First-principles data

With DFT-PBEsol, we obtain for InNb2NCl2 in P-3m1, no. 164 (wavelength: 633, thickness: 10) a plasma energy (minimum over polarisation directions) of 0.52 eV, a reflectivity at 633 nm of 52 %, a negative of the ratio of the real to the imaginary part of the permittivity at 633 nm of 0.09, a L* of 75, an a* (CIE 1976 L*a*b*) of 3 and a CIE b* of 2.

With DFT-r2SCAN, we obtain for LuB2C2 in P4/mbm, no. 127 a plasma energy (minimum over polarisation directions) of 5.30 eV and a negative of the ratio of the real to the imaginary part of the permittivity at 633 nm of 0.00.

Calculations on Ba4Mg21Te5 in P321, no. 150 (wavelength: 633, thickness: 10) with r2SCAN+rVV10 yield a plasma energy (minimum over polarisation directions) of 0.06 eV, a middle principal plasma frequency normalised by the highest of 1, a reflectivity at 633 nm of 79 %, a negative of the ratio of the real to the imaginary part of the permittivity at 633 nm of 1.81, a L* of 89 and an a* (CIE 1976 L*a*b*) of -1.

Calculations on Li2Mg2In in R3m, no. 160 (wavelength: 300, thickness: 10) with DFT-PBEsol yield a plasma energy (minimum over polarisation directions) of 4.91 eV, a middle principal plasma frequency normalised by the highest of 1, a reflectivity at 300 nm of 80 %, a negative of the ratio of the real to the imaginary part of the permittivity at 300 nm of 2.82, a L* of 90 and an a* (CIE 1976 L*a*b*) of -2.

Calculations on CaPd2Ga2 in I4/mmm, no. 139 (wavelength: 633, thickness: 10) with DFT-PBE yield a plasma energy (minimum over polarisation directions) of 4.86 eV, a reflectivity at 633 nm of 74 %, a negative of the ratio of the real to the imaginary part of the permittivity at 633 nm of 1.36, a L* of 85, an a* (CIE 1976 L*a*b*) of 1 and a CIE b* of 18.

With r2SCAN+rVV10, we obtain for RbSc4Se5 in P-6m2 a plasma energy (minimum over polarisation directions) of 0.51 eV, a planar-surface αs of 60 %, a negative of the ratio of the real to the imaginary part of the permittivity at 633 nm of 0.00, a reflectivity at 633 nm of 18 %, a daylight transmittance at a film thickness of 200 nm of 5 % and a 633 nm reflectivity contrast between light polarizations of 15 points.

Calculations on Sc2ZrAlC2 in P6_3/mmc, no. 194 (wavelength: 633, thickness: 10) with DFT-PBEsol yield a plasma energy (minimum over polarisation directions) of 0.95 eV, a middle principal plasma frequency normalised by the highest of 1, a reflectivity at 633 nm of 48 %, a negative of the ratio of the real to the imaginary part of the permittivity at 633 nm of 0.00, a L* of 71 and an a* (CIE 1976 L*a*b*) of 4.

With r2SCAN+rVV10, we obtain for LiHfSe2 in P-3m1, no. 164 a plasma energy (minimum over polarisation directions) of 1.86 eV, a planar-surface αs of 59 %, a negative of the ratio of the real to the imaginary part of the permittivity at 633 nm of 0.00, a reflectivity at 633 nm of 12 % and a light transmittance τv for a 10-nm-thick layer of 73 %.